| Formula | Symmetry | Case | Theory | Remark | Result |
|---|---|---|---|---|---|
| an α-In2Se3-type monolayer of In2Se3 | - | at -1% biaxial strain, in a form with sixfold metals and the middle anion off-centre, on the polar form's lattice | DFT-PBEsol | not checked against measurements | total energy referenced to the polar state -25.00 meV per 5-atom cell |
| Al3Ni2 | No. 164 | Ca diffusing by the vacancy mechanism, on Ni's site, paired with a vacancy of Ni | PBEsol on r2SCAN geometries | not checked against measurements; the host rearranges differently round the pair and the lone vacancy; in the lowest pair an atom of Al has filled the Ni vacancy and left its own site empty | solute–vacancy binding energy (positive = attractive) 2.47 eV |
| amorphous SiO2 with 4.1 F per nm² | - | etch step (*O)SiF3 + H(g) → *O• + SiHF3(g) (H• breaking the last Si-O back bond, from the Si side; once the site has reacted with 2 HF), at a site where one Si atom starts bonded to F at 1.56, F at 1.57, F at 1.57, O at 1.60 Å, 1.45 nm² cell | RPBE//r2SCAN+rVV10 | not checked against measurements; one patch of a glass that a learned potential made; one site of one small amorphous model; other bonds change too; the surface is metastable, as it has a lower form | E_rxn, isolated reactants to isolated products 1.18 eV; E(adsorbed products) − E(separated reactants) 1.51 eV; energy to desorb the gaseous product -0.33 eV |
| 6-fold site of α-AlF3(01-12) | - | reaction Al(HCOO)2* + F* + HCOOH(g) → Al(HCOO)3* + HF(g) at a top Al atom (originally bonded to 6 F), 1.92 nm² cell | HSE06-D3(BJ)//r2SCAN+rVV10 | not checked against measurements; a state may be metastable | reaction energy of ligand uptake 0.28 eV |
| HfZrO4 (HZO) | No. 7 | W_Hf, polar orthorhombic phase, Hf and Zr in alternate (001) planes, charge +1, spin 1/2, about C1 symmetry, nucleus: Hf with 7 O at 2.02 to 2.26 Å, 3.79 Å from the atom with the most spin | r2SCAN on HSE06 geometries | hardly checked against measurements for such a metal; the isotropic part lacks core polarization | isotropic hyperfine coupling constant of ¹⁷⁷Hf 2.10 MHz; dipolar ¹⁷⁷Hf hyperfine coupling constant T (A∥ = a_iso + 2T) 0.26 MHz |
| zincblende SiGe | - | W_i, an ordered alloy, in the lowest form on its migration path | DFT-r2SCAN | not checked against measurements | principal value of the isotropic elastic dipole tensor, P, for q = 0 (positive = expansive) 2.7 eV |
| Cu (copper) | No. 225 | step edge parallel to [1-10] between (110) terraces, unreconstructed, one layer high, from the vicinal (9 9 -1) surface with terraces 16.1 Å wide | r2SCAN+rVV10 on rescaled PBEsol geometries | this method missed its lab check; not converged with the slab's thickness or the k-mesh | energy to form one repeat length of step edge 19 meV; E_step per unit length 7.6 meV/Å |
| bare AlN(10-10) | - | band of the antisymmetric Al-N stretch of N bonded to three Al and Hf (the 2nd highest in wavenumber of 3 such; one mode per cell) at the reacting site after the step Hf(NMe2)4 → Hf(NMe2)3* + NMe2*, 0.9 nm² cell | DFT-PBEsol | not checked against measurements; the product may have lower forms; rough, from few k-points | in-plane IR intensity per cell (x + y) 610 km/mol |
| single Cr atom adsorbed at the B step edge (triangular microfacet) of Hf(0001) | - | - | transition-state theory on PBEsol | the same calculation in r2SCAN+rVV10 missed its lab check on barriers | hopping rate per path for step descent at 25 °C 1.6e-06 s⁻¹; hopping rate per path for step descent at 100 °C 0.0073 s⁻¹; hopping rate per path for step descent at 250 °C 110 s⁻¹; hopping rate per path for step descent at 400 °C 22000 s⁻¹ |
| the gas-phase dissociative ionization e⁻ + BMe3(NHMe2) → BMe3⁺ + HNMe2 + 2 e⁻ | - | - | CCSD(T)//ωB97X-D3(BJ) | not checked against measurements | 0 K thermochemical threshold energy 10.79 eV |
| subsurface interstitial N under the Si-terminated MnP-type RhSi(011) surface | - | axes b < a < c, the most weakly bound atom of an adsorbed layer of 10.1 N atoms/nm² (8 per cell), with the others left on the surface, most stable site 2.15 to 4.3 Å deep | BEEF-vdW on rescaled rev-vdW-DF2 geometries | the same calculation in rev-vdW-DF2 missed its lab check on pure metals; a whole plane shifted sideways, so it may depend on the slab's size; metastable, as a structure with a displaced host atom lies lower; reference state: metastable, as a structure with a displaced host atom lies over 1 eV lower | energy referenced to nitrogen adsorbed on the surface 1.26 eV |
| bulk SnF4 crystal | I4/mmm | etch reaction SnF4(s) + 2 PEt3(g) → SnF4(PEt3)2(g) | RPBE//r2SCAN+rVV10 | only r2SCAN+rVV10 has a lab check's verdict | total reaction energy per atom removed -1.40 eV |
| interstitial Si near the interface of SiO2 on Si3N4 | - | 2.4 Å into the amorphous Si3N4 from interface 1, bonded to 2 N + 1 O + 1 Si at charge +2, bonded to 2 N + 1 Si at charge -2, Fermi level at the VBM of amorphous Si3N4, against Si | HISS | one site in one model; the defect moves or rebonds away from this site; not checked against measurements | formation energy (q = 0) 1.77 eV |
| amorphous In-Ga-Zn-O (In:Ga:Zn = 4:2:3) | - | O atom (bonded to 2 In and 1 Ga; to 2 In, 1 Ga and 1 Zn without the defect; 2.71 Å from the defect) at interstitial H (charge -1; as H on metal; nearest metals Zn at 1.6 Å, In at 2.0 Å, Zn at 2.7 Å, Zn at 2.8 Å and Zn at 3.1 Å) | DFT-r2SCAN | such values missed their lab check; a learned potential made the glass; usually not the lowest form at this charge; includes a lasting rearrangement of the glass; the sign means little, as η is near 1 | ¹⁷O C_Q 3.89 MHz; quadrupole asymmetry parameter η 0.97 |
| the gas-phase silylation YCl3 + SiH2Cl2 → Y(SiHCl2)Cl2 + HCl | - | - | PW6B95-D3(BJ)//ωB97X-D3(BJ) | not checked against measurements; a species has a lower isomer; an atom bridges the metal and another atom in the product | reaction enthalpy ΔHr (298 K) 149.5 kJ/mol |
| Ru(0001) surface with a monolayer of hydrogen adsorbed at fcc hollow sites | - | N atom (in a molecule with no bond to the surface; bonded to N and C) of intact adsorbed benzotriazole, coverage 0.99 per nm² | r2SCAN ΔSCF on r2SCAN+rVV10 geometries | not checked against measurements; a charge-transfer final state, so the main line may lie higher | core-level N 1s binding-energy shift (relative to N bonded to N and C in gaseous benzotriazole, after adding the adsorbate-free surface's work function) -1.41 eV; final-state (screening) part of the N 1s shift (relative to N bonded to N and C in gaseous benzotriazole, after adding the adsorbate-free surface's work function) -1.86 eV |
| HfN (hafnium mononitride) | No. 225 | freestanding (111) thin film (t = 1.17 nm), 9 atomic layers, both faces Hf-terminated | DFT-r2SCAN | this method missed its lab check on elements' work functions; magnetic here, unlike the bulk, perhaps spuriously | electron work function 4.47 eV |
| TiN | Fm-3m | free-standing 1.26 nm diameter [111] nanowire, 96 atoms per repeat, as Ti48N48 | DFT-r2SCAN | magnetic here, unlike the bulk, perhaps spuriously | maximum atomic magnetic moment 0.35 Bohr magnetons; minimum local magnetic moment (negative if antiparallel to the largest) -0.05 Bohr magnetons; Σμ_i over all atoms in the 96-atom cell 4.47 Bohr magnetons |
| GaN (gallium(III) nitride) | No. 186 | ordered alloy with scandium at a site fraction x = 1/4 on the gallium sublattice, wurtzite structure, neutral Ga3ScN4 cell of symmetry P3m1, Sc fills whole (0001) planes, in shear on (10-10) along [-12-10], other stresses relaxed | DFT-r2SCAN | a metastable form, as the cell has a lower one with no load | deformation energy (21% strain in shear) 132.8 meV per atom; deformation energy (23.1% strain in shear) 154.7 meV per atom; deformation energy (24.5% strain in shear) 169.3 meV per atom; deformation energy (26.2% strain in shear) 187.3 meV per atom; deformation energy (28% strain in shear) 204.9 meV per atom |
| interstitial H near the interface of Al2O3 on cation-terminated In0.5Ga0.5As(001) | - | 0.4 Å into the amorphous Al2O3 from interface 1, the upper cation-terminated (001) face of In0.5Ga0.5As against Al2O3, bonded to 1 O at charge +1, bonded to 1 In at charge -1 | DFT-r2SCAN | one site in one model; includes a wider rearrangement of the stack; the H stays a proton, with its electrons on the stack's own atoms; not converged with the cell's size; a charge may be bound only by the small cell; the same calculation in HSE06 missed its lab check | effective electron correlation energy, U_eff, of the defect in charge state 0 -0.62 eV |
| individual nickel atom adsorbed on the (0001) surface of titanium under an equibiaxial compressive strain of 1.5% | - | - | transition-state theory on r2SCAN+rVV10 with PBEsol's prefactor | not checked against measurements | hop frequency per pathway in the easiest direction at 25 °C 4.1e+10 s⁻¹; hop frequency per pathway in the easiest direction at 100 °C 9.7e+10 s⁻¹ |
| ZnS | F-43m | Li on Zn's site at the Zn core of the 30° Shockley partial, Burgers vector 1/6⟨112⟩, line along ⟨110⟩, glide plane (111), core structure: glide set, unreconstructed, one defect per 15.2 Å of line | DFT-r2SCAN | - | nearest-neighbor distance of Li at the dislocation core, charge state -1 2.27 Å; Löwdin charge on Li at the dislocation core in charge state -1 0.62 e; distance from the dislocation core center to the most stable site, q = -1 0.1 Å; ΔV/V (Voronoi) of its most favorable site in the clean core (q = -1) 14.1 % |
| tetragonal lead titanium oxide | No. 99 | Nb_Pb | DFT-r2SCAN | - | Bader charge of the Nb atom in charge state +3 2.91 e; Bader charge of the Nb atom in charge state +2 2.52 e |
| amorphous-phase Ga2O3 | - | Ga atom (with a share of the trapped electrons; neighbours O at 1.87, 1.91 and 1.91 Å; nearest metal Ga at 2.49 Å; 1.65 Å from the defect) at an O vacancy holding one H (charge -1; as H on metal; the missing O was bonded to 3 Ga; nearest metals Ga at 1.4 Å, Ga at 1.7 Å, Ga at 2.1 Å, Ga at 3.1 Å and Ga at 3.5 Å) | LAK ΔSCF on r2SCAN geometries | not checked against measurements; a learned potential made the glass; metals trap two of the electrons; without the cell's charged background, about 0.2 eV higher per unit of positive charge | Ga 2p XPS binding energy shift vs. the mean over Ga atoms in the defect-free film -0.73 eV |
| Cl substituting for Si at the coincidence interface of B20 CoSi(001) with TiN(001) | - | one solute atom per 0.77 nm², matched at 4:9 surface cells, rotated by 0°, TiN strained by -2.4% and -2.4% | DFT-r2SCAN | not checked against measurements; an idealized interface, with no sites tried inside the TiN; r2SCAN probably overstates its magnetism; the host has moments that may be an artifact; the interface was relaxed in a higher electronic state | EFS^seg, bulk CoSi substitutional site to CoSi fracture surface (negative if bound) -5.31 eV |
| amorphous In-Ga-Zn-O (In:Ga:Zn = 5:1:3) | - | O atom (bonded to 2 In and 2 Zn; 3.22 Å from the defect) at an O vacancy holding one H (charge +1; as H on metal; the missing O was bonded to 1 In, 1 Ga and 1 Zn; nearest metals Ga at 1.7 Å, Zn at 1.8 Å, In at 2.3 Å, Zn at 3.4 Å and In at 3.5 Å) | DFT-r2SCAN | such values missed their lab check; a learned potential made the glass | ¹⁷O C_Q 3.18 MHz; quadrupole asymmetry parameter η 0.33 |
| amorphous Si3N4 with NH2 and NH surface densities of 4.3 and 4.3 nm⁻² | - | etch step (*N)2(*NH)SiF + HF(g) + HF(g) → (*N)(*NH)SiF2 + *NH + HF(g) (HF breaking the Si-N back bond (to *N), with a second HF as the proton's relay), at the Si that starts bonded to F at 1.61, N at 1.70, N at 1.78 and N at 1.82 Å, whose 1.78 Å bond breaks, 1.16 nm² cell | HSE06-D3(BJ)//r2SCAN+rVV10 | not checked against measurements; a proton is already shared or passed in the adsorbed state; one patch of a glass that a learned potential made; one site of one small amorphous model; the surface is metastable, as it has a lower form | total binding energy of the two coadsorbed reactants relative to the free molecules and surface (negative if bound) -1.65 eV |
| reaction Al(CH3CH(CH2)CH3)3Cl* + Ni(tmeda)Cl* → Ni(CH3CH(CH2)CH3)(tmeda)Cl* + Al(CH3CH(CH2)CH3)2Cl* on Al-terminated NiAl(100) | - | tmeda: tetramethylethylenediamine | rev-vdW-DF2 | this method missed its lab check; close to its periodic image, so may depend on the cell's size; only an estimate, as no saddle converged | activation energy Ea (reference: reactants adsorbed separately) 2.75 eV |
| bixbyite indium sesquioxide | - | Mo_In, charge +1, spin 1, on the In site with 6 O at a mean 2.19 Å, about C2 symmetry, nucleus: In with 6 O at 2.17 to 2.27 Å, 3.38 Å from the atom with the most spin, mean of 2 alike | r2SCAN on HSE06 geometries | the isotropic part lacks core polarization | isotropic hyperfine coupling constant a_iso for ¹¹⁵In 144 MHz; b(¹¹⁵In) (A∥ = a + 2b) 1.54 MHz |
| NH2O⁻-mediated Ge–Si bond scission in the SiGe model cluster Ge(SiH3)2(OH)-SiH3 in water | - | 3 further explicit waters, etchant at 1 mol/L, an alternative to the lowest path found, direct path with no adduct | PBE0-D3(BJ)/SMD//B3LYP-D4 | this method missed its lab check; ωB97M-V's barriers for Ge and SiGe are far above those from measured etch rates | largest free energy barrier at 25 °C measured from the reactants or any preceding minimum 91.7 kJ/mol |
| InN (space group P63mc) with 1.39% O occupancy of the N sites (4.5×10²⁰ O atoms per cm³) | - | periodic array of neutral dopants, at the undoped r2SCAN lattice, no spin-orbit coupling | DFT-r2SCAN | not checked against measurements | electron Fermi energy (EF − Ec) with the donors replaced by host atoms and their electrons compensated by jellium 1.255 eV |
| ferroelectric orthorhombic hafnium dioxide | - | Lu_Hf, charge +1, spin 1, about C1 symmetry, nucleus: O with 3 Hf at 2.13 to 2.27 Å and 1 O at 2.35 Å, 4.41 Å from the atom with the most spin | PBEsol on HSE06 geometries | a lower, rearranged state exists; the electron may be partly the host's own | ¹⁷O isotropic hyperfine coupling constant -14.2 MHz; ¹⁷O dipolar hyperfine coupling T (A∥ = a_iso + 2T) -30.8 MHz; oxygen-17 quadrupole coupling constant (QCC) -5.18 MHz; spin-up minus spin-down electron count in the atom's Voronoi cell 0.417 electrons |